DFT results

Within DFT-PBEsol, Sn6STe5 (P-3m1) (at 2 GPa) is found to have a lowest optical phonon at the zone centre (negative if imaginary) of 34.18 cm⁻¹.